Calculated properties

L21 NbFe2Al
functional: LDA
remark: doubtful: the gap is so narrow that the bands may be crossed or inverted
theoretical min. direct gap: 0.143 eV

Ti3InN (Pm-3m)
functional: PBEsol
K_0: 167 GPa

Mo3Ni (Pm-3m)
functional: PBEsol
DOS within ~0.2 eV of E_F: 0.809 states/eV per atom
Fermi velocity averaged over the Fermi surface: 5.234 10⁵ m/s
Hill-averaged shear modulus G_H: 89.14 GPa
modulus of elasticity (Hill average): 240.3 GPa
elastic stiffness coefficient c11: 319.0 GPa
elastic stiffness coefficient c12: 236.0 GPa

CaCd2As2 (P-3m1)
functional: HSE06@PBE
theoretical min. direct gap: 1.003 eV

cristobalite-type boron orthophosphate, at 3 gigapascals
functional: PBEsol
remark: doubtful
m_h* (harmonic average over directions): 2.209 mₑ

InBNSb (R3m)
functional: PBEsol
DOS within ~0.2 eV of E_F: 0.137 states/eV per atom
Hill-averaged shear modulus G_H: 48.49 GPa
modulus of elasticity (Hill average): 124.5 GPa
elastic stiffness coefficient c11: 180.6 GPa
elastic stiffness coefficient c12: 61.92 GPa
elastic stiffness coefficient c13: 40.84 GPa

rock-salt scandium monoantimonide (Fm-3m)
functional: PBEsol
DOS within ~0.2 eV of E_F: 0.184 states/eV per atom
Fermi velocity averaged over the Fermi surface: 7.014 10⁵ m/s
Hill-averaged shear modulus G_H: 37.16 GPa
modulus of elasticity (Hill average): 95.14 GPa
elastic stiffness coefficient c11: 169.0 GPa
elastic stiffness coefficient c12: 23.62 GPa

niccolite (nickel monoarsenide)
functional: PBEsol
remark: without LO-TO splitting
ω_max(Γ): 299 cm⁻¹